Computed values

Within GFN1-xTB (tight binding), CoNi3Si8 (Pm-3m, cubic) ((111)-plane biaxial strain: -1%) is found to have an energy relative to the unstrained cell of 1.026 meV/atom and a mean in-plane stress, positive in tension of -1.279 GPa.

Within MACE-MPA-0 (machine-learned potential), Ge2Sb2S5 (Cm) (+1% biaxial strain in the (001) plane) is found to have an energy relative to the unstrained cell of 0.955 meV/atom and a mean in-plane stress, positive in tension of 0.597 GPa.

Pb3Zr2TiO9 (Amm2, orthorhombic) ((100)-plane biaxial strain: -3%) was studied in MACE-MPA-0 (machine-learned potential), where its energy relative to the unstrained cell equals 16.20 meV/atom and its mean in-plane stress, positive in tension equals -6.604 GPa.

Within GFN1-xTB (tight binding), Ga8P7As (R3) (+1% biaxial strain in the (0001) plane) is found to have an energy relative to the unstrained cell of 1.527 meV/atom and a mean in-plane stress, positive in tension of 1.146 GPa.

Within PBE, Tl2CdGeTe4 (I-42m, tetragonal) (ε_[001] = -1%, uniaxial) is found to have an energy relative to the unstrained cell of 0.452 meV/atom and a uniaxial stress, positive in tension of -0.423 GPa.

MnFe2CoNi8 (Pmm2, orthorhombic) (ε_[010] = -2.4%, uniaxial) was studied in PET-OMat-S (machine-learned potential), where its energy relative to the unstrained cell equals 2.991 meV/atom and its uniaxial stress, positive in tension equals -3.496 GPa.

Within PBEsol, Cs2ZrI6 (Fm-3m) (-0.8% biaxial strain in the (001) plane) is found to have an energy relative to the unstrained cell of 0.306 meV/atom and a mean in-plane stress, positive in tension of -0.144 GPa.

Bi3Se4Br (C2/m) (+1.6% uniaxial strain along [010]) was studied in PBEsol, where its energy relative to the unstrained cell equals 1.334 meV/atom and its uniaxial stress, positive in tension equals 0.965 GPa.

ZrTiSi4 (Amm2, orthorhombic) ((001)-plane biaxial strain: +2.4%) was studied in SevenNet-0 (machine-learned potential), where its energy relative to the unstrained cell equals 11.69 meV/atom and its mean in-plane stress, positive in tension equals 4.832 GPa.

wurtzite CdSe (P63mc) (-1.6% biaxial strain in the (0001) plane) was studied in bond-order (force field), where its energy relative to the unstrained cell equals 4.608 meV/atom and its mean in-plane stress, positive in tension equals -1.741 GPa.

Within MACE-MPA-0 (machine-learned potential), PbSnSTe (R3m, rhombohedral) ((0001)-plane biaxial strain: -1.5%) is found to have an energy relative to the unstrained cell of 2.154 meV/atom and a mean in-plane stress, positive in tension of -0.742 GPa.

Al4AsSb3 (R3m, rhombohedral) ((0001)-plane biaxial strain: +3%) was studied in PBEsol, where its energy relative to the unstrained cell equals 17.63 meV/atom and its mean in-plane stress, positive in tension equals 3.272 GPa.